Calculated properties

Crystal & Symmetry & Theory & Formation energy [eV/atom] \\
\hline
triclinic As2CdMgP2Si2 & P1, no. 1 & r2SCAN & -0.36 \\
monoclinic strontium orthotellurate (Sr3TeO6) & P2_1/c, no. 14 & r2SCAN & -2.55 \\
orthorhombic Al9Co3Pr2 & Cmcm, no. 63 & r2SCAN & -0.47 \\
trigonal Cd2CsMgPrS5 & P3m1, no. 156 & r2SCAN & -1.47 \\
CsCl-type AgLi & - & r2SCAN & -0.16 \\
tetragonal Cu11Pd2Zn7 & I4/mmm, no. 139 & r2SCAN & -0.17 \\
monoclinic O9Sn5 & P2/m, no. 10 & r2SCAN & -1.78 \\
tetragonal Hf2HgOs5Ti4 & P4/mmm, no. 123 & PBEsol & -0.58 \\
triclinic FeMn7NO18 & P1, no. 1 & r2SCAN+U & -1.60 \\
LiZrIrSn & F-43m & r2SCANh & -0.93 \\
orthorhombic AsCa2Se2Y & Immm, no. 71 & r2SCAN+rVV10 & -2.08 \\
tetragonal Li2NaO8Ti4 & P-4m2, no. 115 & r2SCAN & -2.85 \\